TiP2H8Br6 in P-3m1 | r²SCAN+rVV10 | calculated direct band gap: 1.89 eV
Li3 O12 Pa4 Rb1 in Im-3 | HSE06 hybrid DFT | calculated direct band gap: 5.11 eV | calculated E_g^SOC: 4.52 eV | calculated lowest direct bandgap including spin-orbit interaction: 4.60 eV
Ni1 O6 Si2 Zn1 in C2/c | HSE06 hybrid DFT | calculated direct band gap: 5.29 eV
La2 S3 in R-3c | HSE06 hybrid DFT | calculated direct band gap: 3.70 eV | calculated E_g^SOC: 3.65 eV; vs expt.: La2 S3 (phase not stated): band gap 2.8 eV; La2 S3 (γ, Th3P4-defect structure, I-43d): optical gap 2.8 eV
F6 Ir1 Na1 Ni1 in P-31c | HSE06 hybrid DFT | calculated direct band gap: 4.46 eV | calculated E_g^SOC: 4.12 eV
LiBrO4·H2O in C2/c | HSE06 hybrid DFT | calculated direct band gap: 5.67 eV | calculated E_g^SOC: 5.67 eV
Al2 Ca1 P4 Sr2 in C2/m | HSE06 hybrid DFT | calculated direct band gap: 1.12 eV | calculated E_g^SOC: 1.02 eV
β-Hg(IO3)2 | HSE06 hybrid DFT | calculated direct band gap: 4.29 eV | calculated E_g^SOC: 4.19 eV | calculated lowest direct bandgap including spin-orbit interaction: 4.21 eV
Br3 Cd2 Cl4 Cs3 in Immm | HSE06 hybrid DFT | calculated direct band gap: 3.47 eV | calculated E_g^SOC: 3.03 eV
B2 Ca1 O6 Zn2 in P-3 | HSE06 hybrid DFT | calculated direct band gap: 5.59 eV | calculated E_g^SOC: 5.18 eV
Ca2 Cd3 O5 in C2/m | HSE06 hybrid DFT | calculated direct band gap: 2.75 eV | calculated E_g^SOC: 2.31 eV
KAuH in C2/m | r2SCAN meta-GGA | calculated direct band gap: 1.31 eV | calculated E_g^SOC: 1.06 eV
Na3 O12 U4 in R-3 | HSE06 hybrid DFT | calculated direct band gap: 2.91 eV
Fe2VAl in Fm-3m | HSE06 hybrid DFT | calculated direct band gap: 1.37 eV | calculated E_g^SOC: 1.11 eV | calculated lowest direct bandgap including spin-orbit interaction: 1.37 eV
Ag2 Cl9 Pu1 Rb3 in C2/m | r²SCAN+rVV10 | calculated direct band gap: 0.10 eV | calculated E_g^SOC: 0.10 eV
Al1 Cl4 Hg2 In1 in Cm | r²SCAN+rVV10 | calculated direct band gap: 1.13 eV | calculated E_g^SOC: 0.76 eV